amorphous InGaZnO4 generated with a cooling rate of 3 K/ps, O atom (bonded to 1 In, 1 Ga and 2 Zn; 2.77 Å from the defect) at an O vacancy (charge +2; the missing O was bonded to 3 In and 1 Zn; nearest metals In at 2.2 Å, In at 2.3 Å, In at 2.6 Å, Zn at 2.7 Å and Ga at 3.1 Å); r2SCAN (remark: such values missed their lab check; a learned potential made the glass); oxygen-17 quadrupolar coupling C_Q 2.31 MHz; quadrupole asymmetry parameter η 0.70